Computed values

We ran r2SCAN meta-GGA on SiSb (space group P-6m2) and found that its density of states within about 0.2 eV of the Fermi level is 0.478 states/eV per atom and its mean Fermi velocity is 13.62 10⁵ m/s.